{"compound": "w-AlN", "system": "Al-site Au, charge +1, spin 3/2, about C3v symmetry, nucleus: Al with 4 N at 1.87 to 1.91 Å, 3.15 Å from the atom with the most spin, mean of 3 alike", "method": "DD-PBE0 on HSE06 geometries", "remark": "the isotropic part lacks core polarization", "isotropic component of the aluminum-27 hyperfine interaction [MHz]": -3.17, "²⁷Al dipolar hyperfine coupling b (A∥ = a_iso + 2b) [MHz]": 0.48}